Calculated properties

1. AsFRaZn (P4/nmm, No. 129): r2SCAN+rVV10 calculated E_g^dir 0.44 eV